| crystal | space group | method | In 5p electron count per atom (filled states) | Br 4p electron count per atom (filled states) | bromine 4p band centre (filled states only, valence band top at zero) [eV] |
|---|---|---|---|---|---|
| KBaInBr6 | P-31c | r²SCAN+rVV10 | 1.5 | 5.6 | -1.09 |